DFT results

When the gas-phase oxidative addition RhH(CO)3 + H2O → RhH2(OH)(CO)3 is calculated with ωB97X-D3(BJ), the activation entropy at 298 K and 1 bar (from separated reactants, singlet path) is -140.0 J/(mol K) and the zero-point contribution to the activation enthalpy (from separated reactants, singlet path) is -1.1 kJ/mol.
When an O atom (bonded to 1 In and 2 Ga; to 1 In, 2 Ga and 1 Zn without the defect; 2.15 Å from the defect) at an O vacancy (charge 0; the missing O was bonded to 2 In, 1 Ga and 1 Zn; nearest metals Zn at 1.4 Å, In at 2.3 Å, In at 2.4 Å, Ga at 2.4 Å and Zn at 3.5 Å) in amorphous phase of In-Ga-Zn-O with 2:1:1 cation stoichiometry is calculated with DFT-r2SCAN (remark: not checked against measurements; a learned potential made the glass; it may ionize in a larger cell; with the core hole its sign may differ), the initial-state O 1s binding-energy shift (relative to its element's mean in the defect-free film) is 0.29 eV and the initial-state O 1s binding-energy shift (relative to the same atom without the defect) is 0.50 eV.
We ran RPBE//rev-vdW-DF2 on MoF4 adsorbed on the (110) facet of tetragonal-phase MoSi2 terminated by molybdenum and silicon (remark: the same calculation in rev-vdW-DF2 missed its lab check) and found that its adsorption energy (negative if bound) is -2.60 eV and its formation energy (against Mo(s), HF(g) and H2(g)) is -2.63 eV.
When a free-standing 0.83 nm diameter [110] nanowire of Nb in Im-3m (14 atoms per repeat, 300 K, current along the wire) is calculated with PBEsol + non-self-consistent spin-orbit coupling on rescaled r2SCAN geometries (remark: not checked against measurements; functionals differ widely on its moments; run without spin, though it may be magnetic), the ballistic conductance (Fermi level shifted by -0.2 eV) is 5.41 G₀, the ballistic conductance (Fermi level shifted by -0.1 eV) is 5.88 G₀, the ballistic conductance (Fermi level shifted by +0.1 eV) is 5.21 G₀ and the ballistic conductance (Fermi level shifted by +0.2 eV) is 5.77 G₀.
We ran scalar-relativistic Hartree-Fock on a two-atom system of uncharged Ca and Pb in free space (lowest electronic state found, relative to the separated-atom limit) (remark: not checked against measurements; lacks spin-orbit coupling, which matters here) and found that its interaction energy (1 Å apart) is 198.5 eV, its interaction energy (1.1 Å apart) is 135.8 eV, its interaction energy (1.2 Å apart) is 94.55 eV, its interaction energy (1.3 Å apart) is 66.56 eV, its interaction energy (1.4 Å apart) is 47.22 eV and its interaction energy (1.5 Å apart) is 33.74 eV.
When the complexation reaction [MoO2(H2PO4)(OH)(H2O)2] + H3PO4 ⇌ [MoO2(H2PO4)2(H2O)2] + H2O in aqueous medium (ligand, in any protonation state: phosphate) is calculated with ωB97M-V/SMD//B3LYP-D4 with no outer waters (remark: not checked against measurements, and ωB97M-V/SMD's mean absolute error on binding constants is 8.1 log units), the log10 of the equilibrium constant at 25 °C is 1.6 and the standard Gibbs energy of reaction at 25 °C is -9.4 kJ/mol.
When the decomposition of surface-bound OC(O)C(O)O to 2 surface-bound CO2 fragments on the Cu(111) facet is calculated with harmonic transition-state theory on r2SCAN+rVV10//rev-vdW-DF2 (remark: the same calculation in rev-vdW-DF2 missed its lab check on barriers), the log10 of the forward rate constant in s⁻¹ (200 °C) is 3.6, the log10 of the forward rate constant in s⁻¹ (300 °C) is 5.5, the log10 of the forward rate constant in s⁻¹ (400 °C) is 6.9 and the log10 of the backward rate constant in s⁻¹ (300 °C, per site at unit coverages) is -2.7.
We ran r2SCAN on r2SCAN+rVV10 geometries on a Si atom (bonded to 4 Cl) of intact adsorbed SiCl4 on (2×2)-O_fcc/Ir(111) at θ_O = 0.25 (at a coverage of 0.98/nm²) (remark: at best metastable, as a reacted form is lower) and found that its Bader charge of Si (ground state) is 2.89 e, its Bader charge of Si (with the core hole, counting its charge) is 2.08 e and its adsorbate's gain of Bader electrons with the core hole (which overstates the charge transfer) is 0.64.
When the etch step (*Si)2SiF2 + H2O(g) → (*Si)SiF2(OH) + *SiH (H2O breaking the Si-Si back bond; once the site has reacted with 1 F2) on Si(111) with a single fluorine atom chemisorbed on each first-layer silicon atom (computational cell spanning 1.15 nm² in the surface plane) is calculated with HSE06-D3(BJ)//r2SCAN+rVV10 (remark: an adsorbed atom starts beneath the surface; its k-points omit Γ, so the gap may be too wide; the saddle covers only a later part of the step), the calculated gap of the thin slab with its surface states (at the transition state) is 1.34 eV.
When 3-atom titanium cluster on an unsupported MoS2 monolayer with one out of 16 upper-layer S atoms missing (lowest-energy flat-lying configuration) is calculated with r2SCAN+rVV10 (remark: the program warned about an electronic state; the flat form isn't level), the shortest Ti-Ti distance within the cluster is 2.47 Å, the shortest distance to a surface S atom is 2.35 Å, the net Bader charge on the cluster is 2.19 e, the net Hirshfeld spin moment on the cluster is 4.9 μB and the adhesion energy against the free cluster frozen in this shape (positive if bound) is 8.18 eV.
When the reaction Ta-N + HF → Ta-F + H-N of one molecule with one Ta-N bond in amorphous phase of Ta3N5 (attack on the Ta of an TaN7 unit at one 2.11 Å bond chosen for a low saddle point, leaving N shared by 3 Ta at 91° and 138° to that bond) is calculated with PBE0-D3(BJ) on r2SCAN+rVV10 geometries (remark: the same calculation in r2SCAN+rVV10 missed its lab check on reaction energies; a learned potential made the glass; other bonds change too; the search is unsure in glasses with a metal; the molecule splits at another bond first; the attacked bond doesn't fully break), the reaction energy (from the free gas and the empty glass, negative if favourable) is -0.84 eV.
We ran HSE06 (partly with r2SCAN force constants) + T-matrix and Boltzmann transport on a germanium substitutional on carbon (Ge_C) in 4H-SiC (4H host, 1 × 10^20 cm^-3 spin-1/2 defects of charge +1 on hexagonal carbon sites, scattering by free electrons and holes omitted) (remark: the same calculation in r2SCAN missed its lab check on dopants that give free carriers; leaves out scattering by the defect's spin or reorientation; rough, as its electronic state depends on the k-points; the force constants are rough) and found that its mean phonon-defect scattering rate from the mass change alone (2 THz) is 0.38 ns⁻¹, its mean phonon-defect scattering rate from the mass change alone (3 THz) is 2.4 ns⁻¹, its mean phonon-defect scattering rate from the mass change alone (4 THz) is 11 ns⁻¹, its mean phonon-defect scattering rate from the mass change alone (6 THz) is 180 ns⁻¹, its mean phonon-defect scattering rate from the mass change alone (8 THz) is 110 ns⁻¹ and its mean phonon-defect scattering rate from the mass change alone (12 THz) is 61 ns⁻¹.
When an N atom (in C6H19HfInN3O2; bonded to 2 C, Hf and In) of the adsorbed product of the step In-O-H* + Hf(NMe2)4 → In-O-Hf(NMe2)3* + HNMe2 (earlier: InMe3 binds at O-H and loses Me as CH4, then H2O replaces the grafted group's Me with OH, releasing CH4 (twice)) on SiO2(101) (α-cristobalite, single SiOH: 4.9 nm⁻²) (at a coverage of 0.61/nm²) is calculated with r2SCAN ΔSCF on r2SCAN+rVV10 geometries (remark: not checked against measurements; the product may have lower forms), the core-level N 1s binding-energy shift (relative to N bonded to 2 C and Hf in gaseous Hf(NMe2)4) is 1.47 eV, the initial-state part of the N 1s shift (relative to N bonded to 2 C and Hf in gaseous Hf(NMe2)4) is 2.19 eV and the final-state (screening) part of the N 1s shift (relative to N bonded to 2 C and Hf in gaseous Hf(NMe2)4) is -0.72 eV.
We ran HSE06 (relaxed in HSE06) on interstitial O in amorphous In-Zn oxide (In:Zn = 5:1) (at a site where it rests at charge 0 as a peroxide ion, with O bonded to In at 2.19 Å, In at 2.26 Å, In at 2.37 Å, and O bonded to In at 2.18 Å, Zn at 2.20 Å, In at 2.23 Å) (remark: a learned potential made the glass; not checked against measurements, and a related check on crystals missed; the RPA puts such levels lower in energy; one site in one model) and found that its transition level below conduction band (0/-2) is 0.54 eV.
When amorphous InGaZnO4 with 3.4 oxygen atoms per nm² of its clean surface exchanged for bromine at 2 Br per O (simulation cell with a 1.16 nm² cross-section parallel to the surface) is calculated with HSE06//r2SCAN+rVV10 (remark: a rebuilt layer, which a real surface needn't reach; one patch of a glass that a learned potential made), the highest occupied level of the slab's upper half (relative to vacuum) is -7.71 eV and the lowest unoccupied level of the slab's upper half (relative to vacuum) is -5.11 eV.
We ran DD-RSH-CAM on a zinc substitutional on strontium (Zn_Sr) in cubic SrTiO3 in Pm-3m (remark: the carriers may be the host's own; a charge may not be stable) and found that its transition level above valence band (+2/0) is 1.34 eV and its transition level below conduction band (+2/0) is 2.92 eV.
We ran transition-state theory on ωB97M-V//r2SCAN+rVV10 on tricarbonyl(trimethylenemethane)ruthenium adsorbed on a full inhibitor layer of acetic acid (bound by AcOH + NH2* → C2H3O2* + NH3; 4.3 per nm²) on a-Si3N4 slab terminated by NH2 (4.3 nm⁻²) and NH (4.3 nm⁻²) (A = 1.16 nm², P = 10 Pa) (remark: not checked against measurements; one patch of a glass that a learned potential made; the slab has a lower form; with estimated vibrations) and found that its log10 of the equilibrium fractional coverage by the intact molecule, ignoring reactions (250 °C) is -7.5.
We ran transition-state theory on r2SCAN+rVV10 on the reaction Si-C + NH3 → Si-NH2 + H-C of one molecule with one Si-C bond in amorphous hydrogenated silicon carbonitride (a-SiCN:H) containing 21 at.% hydrogen (Si46N32C26H28 model) (one representative site, d(Si–C) = 1.88 Å, attacked Si bound to 2 N + 2 C, leaving C to 1 H + 3 Si, ∠Si–C–X = 109°, 114°, 116°) (remark: not checked against measurements; the glass is a bond-switching model; this glass's gap and easiest reactions may be those of defects; no tunnelling or back reaction) and found that its log10 of the rate constant in s⁻¹ (once the molecule is beside the bond, 400 °C) is -1.7, its log10 of the rate per bond in s⁻¹ (in equilibrium with the gas at 1 bar, 400 °C) is -2.8, its log10 of the rate constant in s⁻¹ (once the molecule is beside the bond, 900 °C) is 3.3 and its log10 of the rate per bond in s⁻¹ (in equilibrium with the gas at 1 bar, 900 °C) is 0.7.
We ran ωB97M-V without VV10//ωB97X-D3(BJ) on gaseous MoS (name: molybdenum monosulfide) (remark: not checked against measurements) and found that its mean static electronic polarizability is 12.5 Å³.
We ran rev-vdW-DF2 on the Ag_Ti point defect 1.3 Å beneath the Al-terminated (110) surface of γ-TiAl (hkl relative to the axes of the 4-atom unit cell) (remark: this method missed its lab check on pure metals) and found that its substitution energy (Ag taken from solid Ag, Ti returned to solid Ti) is 0.58 eV and its segregation energy (from the like site 4.2 Å deep, negative if this site is favored) is -0.22 eV.
When gaseous Bi(tBu)3 is calculated with PBE0-D3(BJ), the dipole moment is 0.32 D, the HOMO energy is -5.91 eV, the calculated HOMO-LUMO gap is 5.62 eV, the zero-point energy is 953.0 kJ/mol, the standard entropy at 298 K is 574 J/(mol K) and the harmonic wavenumber of the strongest infrared band is 3001 cm-1.
When an O atom (neighbours Ga at 1.83 Å (which has 4 O), Ga at 2.01 Å (5 O), In at 2.24 Å (5 O); 3.27 Å from the defect) at an O vacancy (charge 0; the missing O was bonded to 2 In and 2 Ga; nearest metals In at 2.0 Å, In at 2.0 Å, Ga at 2.1 Å, Ga at 2.5 Å and Ga at 3.1 Å) in a-InGaO (In:Ga = 1:5) is calculated with HSE06 on r2SCAN geometries (remark: such values missed their lab check; a learned potential made the glass), the quadrupole coupling C_Q of ¹⁷O is -4.87 MHz and the field-gradient asymmetry η is 0.79.
When the Al surface vacancy on CsCl-structured RuAl(211) with mixed Al–Ru termination (ideal, unreconstructed surface) is calculated with DFT-PBEsol (remark: the same calculation in r2SCAN missed its lab check on pure metals' adatoms; its lowest form is Ru vacancy plus Ru on Al's site; this ideal face wouldn't be stable in equilibrium; uses lower magnetic states in which it wasn't relaxed), the migration barrier (along [01-1]) is 2.72 eV, the activation energy of diffusion, formation plus migration (along [01-1], stoichiometric crystal at 300 °C) is 2.88 eV and the migration barrier counted from the lowest metastable state on its path (along [01-1]) is 1.46 eV.
We ran HSE06 on r2SCAN+rVV10 geometries on layered hexagonal AlN co-doped with 25 cat% Ca and 25 cat% Si, held flat (fully relaxed Al24Ca12Si12N48 supercell, one special quasi-random structure) (remark: not checked against measurements) and found that its energy relative to the wurtzite phase is 315.9 meV per formula unit.
When an In atom (bonded to 5 O; 3.08 Å from the defect) at interstitial H (charge -1; as H on metal; nearest metals Zn at 1.7 Å, Zn at 1.7 Å, Ga at 2.8 Å, Zn at 3.0 Å and In at 3.1 Å) in amorphous In-Ga-Zn oxide (In:Ga:Zn = 5:1:6) is calculated with LAK on r2SCAN geometries (remark: such values missed their lab check, which had only other elements; a learned potential made the glass; usually not the lowest form at this charge), the quadrupole coupling C_Q of ¹¹⁵In is -197 MHz.
We ran RPBE//rev-vdW-DF2 on the (110) surface plane of CuAl in C2/m (outer planes as cut: Cu/Cu/Cu/Al at depths of 0.0/0.4/0.8/1.0 Å, axes: 12.1 × 4.1 × 6.9 Å) (remark: not checked against measurements) and found that its surface energy (at mid-range chemical potentials) is 1.53 J/m2.
When the hydrogen-nitrogen pair (H_i–N_O) in alpha-Al2O3 (charge -1, spin 1/2, about C1 symmetry, nucleus: O with 4 Al at 1.87 to 1.98 Å and 1 H at 2.04 Å, 2.04 Å from the atom with the most spin, mean of 2 alike) is calculated with r2SCAN on HSE06 geometries (remark: this charge is never the stable one), the quadrupole coupling eQVzz/h of ¹⁷O is 2.22 MHz and the net spin on the atom (in its Voronoi cell) is 0.051 electrons.
When ion-pair dissociation of gaseous CrI into Cr⁺ and I⁻ by electron impact is calculated with ωB97M-V//ωB97X-D3(BJ) (remark: not checked against measurements), the thermochemical threshold energy at 0 K is 6.48 eV.
We ran r2SCAN-D4//ωB97X-D3(BJ) on the gas-phase ion-pair formation e⁻ + HfCp2(OMe) → HfCp(OMe)⁺ + Cp⁻ + e⁻ (remark: not checked against measurements) and found that its thermochemical threshold energy at 0 K is 8.45 eV.
When a free-standing (111) film of 5 cation layers cut from monoclinic (P21/c) ZrO2 (with 4 × (O replaced by 2 F) on each face per 49 Å² cell) is calculated with one-shot HSE06 on r2SCAN+rVV10 orbitals and geometries (remark: this method missed its lab check; the k-mesh can miss a band edge), the ionisation energy (from the bulk band edge, mean of both faces) is 10.50 eV.
When CH3N(CH2)CH3 on the mixed aluminum/rhodium-terminated RhAl (110) surface is calculated with optB88-vdW//rev-vdW-DF2 (remark: the same calculation in rev-vdW-DF2 missed its lab check), the formation energy (against CH4(g), NH3(g) and H2(g)) is 2.03 eV.
When the gas-phase reaction SiCl3N(CH3)2 → CH3NCH2 + SiHCl3 is calculated with ωB97M-V//PBE0-D3(BJ) (remark: this method missed its lab check on main-group barriers), the activation enthalpy at 298 K (one step) is 318.7 kJ/mol.